Calculated properties

InGaZnO4 in the amorphous phase, In atom (neighbours O at 2.10, 2.11, 2.12, 2.14, 2.15 and 2.51 Å; nearest metal Zn at 3.09 Å; 3.1 Å from the defect) at interstitial H (charge +1; as a hydroxyl; nearest metals In at 2.5 Å, In at 2.7 Å, Ga at 2.7 Å, Ga at 2.9 Å and In at 3.1 Å); HSE06 ΔSCF on r²SCAN geometries (remark: not checked against measurements; a learned potential made the glass; without the cell's charged background, about 0.2 eV higher per unit of positive charge); core-electron binding energy shift ΔCEBE of In 3d from the In mean in the defect-free film 0.04 eV